Computed values

compound & case & theory & remark & result \\
\hline
amorphous phase of In-Ga-Zn-O with 1:1:4 cation stoichiometry & O atom (bonded to 1 In and 3 Zn; 3.32 Å from the defect) at an O vacancy (charge +2; the missing O was bonded to 1 In, 1 Ga and 1 Zn; nearest metals In at 2.3 Å, Zn at 2.5 Å, Ga at 2.7 Å, In at 3.4 Å and In at 3.5 Å) & LAK on r2SCAN geometries & such values missed their lab check; a learned potential made the glass; the sign means little, as η is near 1 & ¹⁷O C_Q -1.79 MHz \\
the second intermediate in the aqueous oxidation of the In-As bond of In(OH)2(H2O)-AsH2 (a cluster model of InAs) by H2O2 & 3 further explicit waters, etchant at 1 mol/L, multistep oxidation; at this point: with the bond whole and no new group other than water on the metal after the oxidant has split & ωB97M-V/SMD//B3LYP-D4 & - & Wiberg bond index of the In–As bond to the leaving group 0.45; IAO-derived charge of the indium center 1.48 e; q$_{IAO}$(leaving As) 0.74 e \\